DFT results

amorphous In2O3, In atom (bonded to 5 O and 1 H; to 6 O without the defect; 2.04 Å from the defect) at an O vacancy holding two H (charge 0; as two H on metals; the missing O was bonded to 4 In; nearest metals In at 2.1 Å, In at 2.2 Å, In at 2.4 Å, In at 2.9 Å and In at 3.9 Å) by DFT (r2SCAN) (remark: not checked against measurements; a learned potential made the glass; with the core hole its sign may differ) -> In 1s binding energy shift in the initial-state approximation, relative to the In mean in the pristine film 0.26 eV, initial-state ΔBE(In 1s) vs. the same atom without the defect 0.18 eV
wurtzite aluminum nitride [P63mc, No. 186], Co dopant on an Al site, charge -2, spin 1, about C1 symmetry, nucleus: Co with 4 N at 2.06 to 2.14 Å, part of the defect and with the most spin by hybrid DFT (HSE06) (remark: not checked against measurements) -> quadrupolar coupling constant C_Q of ⁵⁹Co 33.5 MHz, EFG asymmetry parameter η 0.32